Calculated properties

Within rSCAN, vanadium diiodide (space group P-3m1) is found to have a largest spin moment on one atom of 2.566 μB. Ba3TaTi2O9 (space group P4/mmm) (-1% [110] uniaxial strain) was studied in DFT (PBE) (remark: doubtful), where its largest spin moment on one atom equals 0.237 μB. Within PBE+U, Ni2AuAgF7 (space group Imma) is found to have a largest spin moment on one atom of 1.840 μB. Mo4InSe8 (space group F-43m) (+3% [110] uniaxial strain) was studied in HSEsol (remark: doubtful: the cells may differ in a second way, such as a distortion that only some of them made, so their differences needn't come from the stated change), where its largest spin moment on one atom equals 0.270 μB.